Simulation summary

When BN in No. 187 is calculated with non-SCC DFTB+LJ (tight binding) (remark: doubtful: it includes the strain energy of another functional's geometry), the total-energy difference E − E_P63/mmc is 3434 meV atom⁻¹.